Calculated properties

Crystal; Theory; Remark; Base-10 logarithm of the desorption rate constant in s⁻¹ at 200 °C; Base-10 logarithm of the desorption rate constant in s⁻¹ at 300 °C; Base-10 logarithm of the desorption rate constant in s⁻¹ at 400 °C
SiCl₂I₂ adsorbed on tetragonal MoSi₂(110) with mixed Mo/Si termination; detailed balance with unit sticking on rev-vdW-DF2; this method missed its lab check on binding energies; -11.6; -6.6; -3.2
SiH₃F adsorbed on the (110) facet of Mo₅Si₃ with Si as the terminating layer; detailed balance with unit sticking on rev-vdW-DF2; this method missed its lab check on binding energies; 3.5; 5.8; 7.3
CH2CHCCH adsorbed on Mo(110); detailed balance with unit sticking on r2SCAN+rVV10//rev-vdW-DF2; the same calculation in rev-vdW-DF2 missed its lab check on binding energies; -37.8; -27.9; -20.9
CH₃F adsorbate on Ru(0001); detailed balance with unit sticking on r2SCAN+rVV10//rev-vdW-DF2; the same calculation in rev-vdW-DF2 missed its lab check on binding energies; 10.6; 11.2; 11.5